Simulation summary

According to DFT (PBEsol), Ca₂PtSe (P4/mmm) (remark: doubtful) has a static k value of 21.
At the r2SCAN meta-GGA level, Li₂PtS₂ (Cmc2₁) shows a static k value of 40.
At the r2SCAN meta-GGA level, Ba₆SSe₃Te₂ (C2/m) shows a static k value of 13.
At the r2SCAN meta-GGA level, K₂Po (I4/mmm) shows a static k value of 6.